First-principles data

Task: estimate the PBE0-D3(BJ)/SMD//B3LYP-D4 result for the reaction of the F⁻ anion with SiF3–SnH3 (model compound for SiGeSn) that cleaves the Si–Sn linkage in water (1 M etchant, 3 more waters treated explicitly, associative channel) (remark: this method missed its lab check; no saddle was found, so a constrained structure stands in for it).
Answer: activation free energy from the separated reactants to the first transition state (Si–F bond formation) at 25 °C 31.6 kJ/mol

Task: estimate the HISS result for hydrogen interstitial defect in a-In-Zn-O, In/Zn = 1/5 (150-atom model no. 2) (remark: a learned potential made the glass; the activation energy is too high, to judge by measurements).
Answer: E_m (long-range, from the deepest site), q = +1 1.39 eV